DFT results

Crystal & Space group & System & Functional & Remark & Result \\
\hline
NiScMg & Cmcm, No. 63 & - & r²SCAN+rVV10 & - & average DOS within approximately ±0.2 eV of the Fermi level 0.605 states/eV per atom \\
Y2RhAl4Ge2 & I4/mmm & - & GGA-PBEsol & - & average DOS within approximately ±0.2 eV of the Fermi level 0.284 states/eV per atom \\
HfSeTe & P21/m & - & MS-PBEl & - & average DOS within approximately ±0.2 eV of the Fermi level 0.093 states/eV per atom \\
CrV$_{2}$B$_{6}$(10$\bar{1}$0) & P6/mmm, No. 191 & 17.8 Å thick layer & r²SCAN & doubtful & average DOS within approximately ±0.2 eV of the Fermi level 0.369 states/eV per atom; spin polarization near the Fermi level -2.01 %; maximum spin magnetic moment on a single atom 1.884 μ_B \\
SnNiRhLaAs & P4/nmm, No. 129 & - & r²SCAN & - & average DOS within approximately ±0.2 eV of the Fermi level 0.569 states/eV per atom \\
Bi$_{6}$AuPd$_{3}$Sb$_{2}$(0001) & R$\bar{3}$, No. 148 & 4.0 Å thick layer & GGA-PBEsol & doubtful: the cells may differ in a second way, such as a distortion that only some of them made, so their differences needn't come from the stated change & average DOS within approximately ±0.2 eV of the Fermi level 0.465 states/eV per atom \\
Ge$_{2}$Si$_{2}$C & Imm2, No. 44 & - & r²SCAN & - & average DOS within approximately ±0.2 eV of the Fermi level 0.069 states/eV per atom \\
Mg3PdAl3Ge2 & P-62m & (10-10) surface, 11.7 Å film & r²SCAN+rVV10 & - & average DOS within approximately ±0.2 eV of the Fermi level 0.259 states/eV per atom \\